DFT results

oxygen vacancy in amorphous In–Zn–O (In:Zn = 2:1), site average / DD-PBE0 (remark: a learned potential made the glass; may be too deep; leaves out levels buried in the valence band, so may be too shallow; some of its traps are shallow in r2SCAN, and may ionise in a larger cell) / filled Kohn-Sham defect level relative to the conduction band minimum, charge 0 -1.41 eV
interstitial H in amorphous InGaZnO4 of low density (5.53 g/cm³), mean over sites / DFT-HSE06 (remark: a learned potential made the glass; not checked against measurements; leaves out levels buried in the valence band, so may be too shallow; some of its traps are shallow in r2SCAN, and may ionise in a larger cell) / filled Kohn-Sham defect level relative to the conduction band minimum (charge -1, as a hydroxyl beside two trapped electrons) -1.02 eV
an O vacancy in amorphous In-Zn oxide (In:Zn = 1:5), mean over sites / DFT-r2SCAN (remark: a learned potential made the glass; probably too shallow; leaves out levels buried in the valence band, so may be too shallow; some of its traps are shallow in r2SCAN, and may ionise in a larger cell) / filled Kohn-Sham defect level relative to the conduction band minimum, charge 0 -0.34 eV
an O vacancy in amorphous In-Ga-Zn oxide (In:Ga:Zn = 2:3:1), mean over 4 sites with 2 In + 1 Ga + 1 Zn around the O site / DFT-HSE06 (remark: a learned potential made the glass; probably too shallow; leaves out levels buried in the valence band; some of its traps are shallow in r2SCAN, and may ionise in a larger cell) / filled Kohn-Sham defect level relative to the conduction band minimum, charge 0 -1.27 eV